Compound & System & Theory & Remark & O 1s core-level shift (CLS) from the mean O binding energy in the pristine film [eV] \\
\hline
InGaZnO$_{4}$ quenched into the amorphous state at 270 K ps⁻¹ & O atom (neighbours Ga at 1.90 Å (which has 5 O), Ga at 2.04 Å (5 O), In at 2.12 Å (6 O), In at 2.30 Å (6 O)), defect-free, melt-quenched sample 7 & HSE06 ΔSCF on r2SCAN geometries & not checked against measurements; a learned potential made the glass & 0.02 \\